Formula  Case  Method  Remark  Result
α-cristobalite SiO₂(101) with 4.9 single Si-OH groups per nm²  etch step (*NH)(*O)2SiF + H2O(g) → (*O)2SiF(OH)···*NH2 (H2O adding across the Si-N back bond; NH in place of one of the site's O neighbours), 1.63 nm² cell  HSE06-D3(BJ)//r2SCAN+rVV10  r2SCAN+rVV10 missed its lab check on barriers  activation energy from the adsorbed state 1.58 eV; transition-state energy relative to the separated reactants 0.93 eV; barrier height for the reverse reaction 1.05 eV
otherwise clean Si(001)-2×1, with one Ge atom just under the site  reaction GeH3* → GeH2* + H* (decomposition of an adsorbed fragment; the group's H moves to a surface Si atom that is two bonds from its site) at the two atoms of one dimer (Si-GeH3 and Si-H), 2.36 nm² cell  HSE06-D3(BJ)//r2SCAN+rVV10  r2SCAN+rVV10 missed its lab check on barriers; a lower path may exist; may be too high, as neighbouring dimers tilt alike at a saddle  forward activation energy 0.76 eV; reverse activation barrier E_a(rev) 0.26 eV